Simulation summary

tetragonal Ag2Yb (#139)
functional: r2SCAN
abs. cross section per particle volume (small sphere in water, 400–700 nm): 30 μm²/μm³
abs. cross section per particle volume (small sphere in water, 700–1350 nm): 5.5 μm²/μm³

hexagonal Ta3SiS6 (#193)
functional: r2SCAN
abs. cross section per particle volume (small sphere in water, 400–700 nm): 7.0 μm²/μm³
abs. cross section per particle volume (small sphere in water, 700–1350 nm): 3.1 μm²/μm³

monoclinic KN2H6S (#15)
functional: r2SCAN+rVV10
abs. cross section per particle volume (small sphere in water, 400–700 nm): 11 μm²/μm³
abs. cross section per particle volume (small sphere in water, 700–1350 nm): 13 μm²/μm³

tetragonal Rh5La2P2 (#123)
functional: r2SCAN
abs. cross section per particle volume (small sphere in water, 400–700 nm): 18 μm²/μm³
abs. cross section per particle volume (small sphere in water, 700–1350 nm): 4.2 μm²/μm³

Zr2NbAl (Cmcm)
functional: r2SCAN
abs. cross section per particle volume (small sphere in water, 400–700 nm): 12 μm²/μm³
abs. cross section per particle volume (small sphere in water, 700–1350 nm): 5.4 μm²/μm³

orthorhombic BiPbNa (#36)
functional: r2SCAN+rVV10
abs. cross section per particle volume (small sphere in water, 400–700 nm): 11 μm²/μm³
abs. cross section per particle volume (small sphere in water, 700–1350 nm): 2.6 μm²/μm³

orthorhombic ZnPtSr2 (#38)
functional: r2SCAN
abs. cross section per particle volume (small sphere in water, 400–700 nm): 29 μm²/μm³
abs. cross section per particle volume (small sphere in water, 700–1350 nm): 9.2 μm²/μm³

monoclinic IrYLa (#12)
functional: r2SCAN
abs. cross section per particle volume (small sphere in water, 400–700 nm): 16 μm²/μm³
abs. cross section per particle volume (small sphere in water, 700–1350 nm): 7.4 μm²/μm³

tetragonal Pt2Pd4Mg2B (#139)
functional: r2SCAN
abs. cross section per particle volume (small sphere in water, 400–700 nm): 18 μm²/μm³
abs. cross section per particle volume (small sphere in water, 700–1350 nm): 3.6 μm²/μm³

orthorhombic Zr3GeP (#63)
functional: r2SCAN
abs. cross section per particle volume (small sphere in water, 400–700 nm): 15 μm²/μm³
abs. cross section per particle volume (small sphere in water, 700–1350 nm): 5.2 μm²/μm³

tetragonal OsReV6 (#123)
functional: r2SCAN
abs. cross section per particle volume (small sphere in water, 400–700 nm): 9.9 μm²/μm³
abs. cross section per particle volume (small sphere in water, 700–1350 nm): 4.2 μm²/μm³

hexagonal SnRuNb (#189)
functional: r2SCAN
abs. cross section per particle volume (small sphere in water, 400–700 nm): 7.9 μm²/μm³
abs. cross section per particle volume (small sphere in water, 700–1350 nm): 2.4 μm²/μm³